First-principles data

formula & case & theory & remark & energy change from the stoichiometric interface (relative to F2 at 0 K, uncorrected) [eV per F added] \\
\hline
short-circuited Pt(111)/wurtzite Al$_{0.67}$Sc$_{0.33}$N(0001)/Pt(111) capacitor & 8 cation planes thick, ordered alloy with zigzag chains of the rarer cation, fcc Pt strained to fit the film, single domain, with 1/3 F added for each outermost cation at its top interface, polarized away from the top interface & RPBE on r2SCAN+rVV10 geometries & not checked against measurements; an interface reacted; includes any change in the interface's reconstruction & -2.00 \\
a shorted capacitor of wurtzite Al0.67Sc0.33N (0001) between Ti-ended TiN(111) electrodes & 8 cation planes thick, ordered alloy with zigzag chains of the rarer cation, rock-salt TiN strained to fit the film, single domain, with 1/3 F added for each outermost cation at its top interface, polarized toward the top interface & RPBE on r2SCAN+rVV10 geometries & not checked against measurements; the electrode is strained by up to 5.6%; includes any change in the interface's reconstruction & -3.68 \\